{"formula": "Cs2K3PuO6", "sg": "C2/m", "xc": "DFT-r2SCAN", "CBM effective mass [m_0]": 24.00}
{"formula": "Sr2GeSe4", "sg": "P21", "xc": "r2SCAN+rVV10", "CBM effective mass [m_0]": 0.86}
{"formula": "Ge2OF5", "sg": "C2/m", "xc": "DFT-r2SCAN", "CBM effective mass [m_0]": 0.58}
{"formula": "HgZnSe2", "sg": "P-4m2", "xc": "r2SCAN+rVV10", "CBM effective mass [m_0]": 0.05}
{"formula": "RbCd(NO2)3", "sg": "R3", "xc": "DFT-r2SCAN", "CBM effective mass [m_0]": 23.00}
{"formula": "CaRhF5", "sg": "C2/c", "xc": "DFT-r2SCAN", "CBM effective mass [m_0]": 1.90}
{"formula": "Sm3Tb(PO4)4", "sg": "Cm", "xc": "DFT-r2SCAN", "CBM effective mass [m_0]": 2.10}
{"formula": "RbBiCl4", "sg": "C2/c", "xc": "r2SCAN+rVV10", "CBM effective mass [m_0]": 4.10}
{"formula": "lithium chlorite", "sg": "P42/ncm", "xc": "r2SCAN+rVV10", "CBM effective mass [m_0]": 1.20}
{"formula": "Cu2CoSiS4", "sg": "Pmn21", "xc": "DFT-r2SCAN", "CBM effective mass [m_0]": 5.70}
{"formula": "CsSc2Cl7", "sg": "P21/m", "xc": "r2SCAN+rVV10", "CBM effective mass [m_0]": 4.00}
{"formula": "C9H8N4", "sg": "P21", "xc": "r2SCAN+rVV10", "CBM effective mass [m_0]": 11.00}
{"formula": "CsGeI3", "sg": "R3m", "xc": "r2SCAN+rVV10", "CBM effective mass [m_0]": 0.25}
{"formula": "C14H14Cl2CuN2O2", "sg": "P-1", "xc": "r2SCAN+rVV10", "CBM effective mass [m_0]": 48.00}
{"formula": "barium calcium carbonate", "sg": "C2/c", "xc": "DFT-r2SCAN", "CBM effective mass [m_0]": 2.50}
{"formula": "Rb2ScPuSe4", "sg": "P2/m", "xc": "r2SCAN+rVV10", "CBM effective mass [m_0]": 14.00}